Computed values

Within PBEsol+DMFT at 600 K with a fixed double counting, paramagnetic, B₂Fe (space group P2₁/m) (double counting: fixed, bands: pbesol, kelvin: 600) is found to have an energy gap from paramagnetic DMFT of 0.0 eV, a mass renormalisation factor within DMFT of 1.78, a DMFT Sommerfeld coefficient per mole of formula units of 8.2 mJ/(mol K²), a largest dynamically screened local magnetic moment along a single axis in the paramagnetic phase (DMFT) of 0.58 Bohr magnetons and a largest DMFT instantaneous local moment m_inst along the spin quantisation axis of 1.81 Bohr magnetons. Within PBEsol+DMFT at 600 K with a fixed double counting, paramagnetic, Mo3Mn8In (space group P-4m2) (double counting: fixed, bands: pbesol, kelvin: 600) is found to have an energy gap from paramagnetic DMFT of 0.0 eV, a mass renormalisation factor within DMFT of 3.00, a DMFT Sommerfeld coefficient per mole of formula units of 115.1 mJ/(mol K²), a largest dynamically screened local magnetic moment along a single axis in the paramagnetic phase (DMFT) of 1.66 Bohr magnetons and a largest DMFT instantaneous local moment m_inst along the spin quantisation axis of 2.60 Bohr magnetons.